First-principles data

4H-SiC [P63mc], +3% uniaxial strain along [0001], other dimensions held
functional: PBE
hole mass (harmonic mean over directions): 0.673 m_e
energy relative to the unstrained cell: 14.93 meV/atom
uniaxial stress, positive in tension: 14.81 GPa
lab value: unstrained SiC (4H, P63mc): hole mass 1 m_e (300 K)